First-principles data

DFT (r2SCAN) run on La3YSi4O13 [P-1, No. 2] finished: computed direct band gap = 4.65 eV
DFT (r2SCAN) run on MgSc8In22TcS48 [R3, No. 146] finished: cell volume per atom = 21.8 Å³ per atom
B3LYP run on AgCu15InB15S32 [P-4] finished: crystal density = 3.99 g cm⁻³, ΔE vs. competing phases = 88 meV per atom
hybrid DFT (HSE06) run on GaCrO3 [R3c, No. 161] finished: formation energy per atom = -2.13 eV/atom
hybrid DFT (HSE06) run on CaBe2Sb2 [P-3m1] finished: computed bandgap = 0.75 eV
DD-RSH-CAM run on PON [I212121] finished: computed DD-RSH-CAM Eg(min. direct) − Eg(fundamental) = 0.64 eV
DFT (r2SCAN) run on NdBCS [Cmce] finished: modulus of rigidity = 80 GPa, tensile modulus = 199 GPa
PET-MAD corrected by r2SCAN+rVV10, by classical dynamics run on Ca3TaF11 [P-1], element: F, temperature: 800, vacancies: 0 (remark: an upper limit) finished: log₁₀ F tracer diffusivity (or upper bound) in the defect-free crystal at 800 K from MD with a DFT-corrected potential = -7.08 cm²/s, log₁₀ of the 800 K F ionic conductivity σ (defect-free lattice, may be an upper limit) = -1.98 log₁₀ of S/cm
DFT (r2SCAN) run on IrPt3Si2(120) [Pmn21, No. 31] finished: work function Φ = 5.15 eV
r2SCAN+U+rVV10 run on Cu19O20 [P-1, No. 2] finished: crystal density = 6.22 g cm⁻³, ΔE vs. competing phases = 34 meV per atom, total DOS at the Fermi energy = 0.05 per eV per atom
r2SCAN+U, quasi-harmonic to first order run on brunogeierite (Fe2GeO4) finished: average linear thermal expansion coefficient at room temperature (r2SCAN+U) = 6.6 ppm/°C, linear expansion coefficient α averaged over 300–1000 K using r2SCAN with a Hubbard U correction = 7.9 ppm/°C, r2SCAN+U Grüneisen parameter γ at room temperature = 1.21, r2SCAN+U thermal pressure coefficient at room temperature = 3.59 MPa/K
DFT (r2SCAN) run on Mn2IrB2 [Cmmm, No. 65] finished: cell volume per atom = 9.9 Å³ per atom
r2SCAN+U run on Co2(SeO3)F2 [Pnma], (011) surface finished: surface energy γ = 0.47 J m⁻²
r2SCAN+rVV10 run on Na3ScGe2Se6 [P-31c] finished: bulk elastic modulus = 36 GPa
DFT (r2SCAN) run on LaWN3 [P-1, No. 2], spin-restricted finished: crystal density = 6.88 g cm⁻³
hybrid DFT (HSE06) run on Zn2Be2Se3S [Pmn21] finished: computed direct band gap = 3.67 eV